LDA run on MgPtCuIn(110) surface [F4̄3m], 9.0 Å film (remark: doubtful: it includes the strain energy of another functional's geometry) finished: γ_surf = 1.29 J/m²
r²SCAN run on NbW2Mo2S10, neutral S vacancy (next to 2 Mo and 1 Nb) in a sheet, 30-atom cell finished: work function φ = 5.74 eV
r²SCAN run on Rb₂NaAs [P6₃/mmc] finished: direction-averaged hole mass mh (harmonic mean) = 0.998 m_e
TM run on RuI3 [R-3], sheet, 1 layer finished: DOS near EF (about ±0.2 eV) = 1.429 states/eV per atom
rev-vdW-DF2 run on Ta₆Te₃S [Amm2] finished: formation enthalpy = -0.34 eV/atom
r²SCAN run on CsK₁₁Ga₁₂H₁₂ [P1], far pair finished: binding energy Eb of the defect pair (negative for attraction) = -0.009 eV
r²SCAN+rVV10 run on layered LiNbO₂, Li-site Mn (MnLi), 1 in 8 finished: net spin magnetization integrated over the cell = 4.002 μB, max. atomic spin moment ms = 4.210 μB
r²SCAN run on double perovskite Sr₂GdRuO₆, neutral Sr-on-Ru antisite (SrRu), 40-atom cell (remark: not the ground state) finished: net spin magnetization integrated over the cell = 34 μB, max. atomic spin moment ms = 6.862 μB
MACE-MPA-0 (machine-learned potential) run on CoPtCu₂ [P4mm] finished: bulk modulus B0 = 164 GPa
PET-OMat-S (machine-learned potential) run on CrCoPt₂ [P4/mmm] finished: shear modulus (VRH average) = 108.8 GPa, E_Hill = 269.4 GPa, elastic modulus C11 = 260.3 GPa, elastic modulus C12 = 120.3 GPa, elastic modulus C13 = 127.1 GPa, elastic modulus C33 = 268.6 GPa
PBEsol+DMFT run on WMoSTe3 [Pm], Cl substituting for Te (site 3 of 6), 1 in 12 finished: largest long-lived d-shell local moment in the paramagnetic state = 0.117 μB, largest instantaneous d-shell magnetic moment = 1.746 μB
r²SCAN run on Sc3GaO6 [Cmc21], neutral Ga vacancy, 40-atom cell finished: net spin magnetization integrated over the cell = 3 μB, max. atomic spin moment ms = 0.739 μB
r²SCAN run on BaCuSO [Pmmm] finished: vt (polycrystal) = 1.996 km/s, Debye temperature ΘD from the average sound velocity = 246.3 K
EAM (force field) run on Fe2Co2Al [R-3m] finished: shear modulus (VRH average) = 67.37 GPa, E_Hill = 176.1 GPa, elastic modulus C11 = 275.8 GPa, elastic modulus C12 = 109.7 GPa, elastic modulus C13 = 85.98 GPa, elastic modulus C33 = 254.6 GPa
GGA-PBEsol run on La₂PdSb₂ [P6₃mc], neutral Pd self-interstitial (Pdᵢ), 40-atom cell, from the pure elements finished: E_form = -0.57 eV
r²SCAN run on Y₄FeZn₃ [P4/mmm], neutral Zn-on-Y antisite (ZnY) (8-fold site), 32-atom cell finished: average outward movement of the atoms coordinating the defect site = -0.301 Å, maximum atomic displacement in the host lattice = 0.345 Å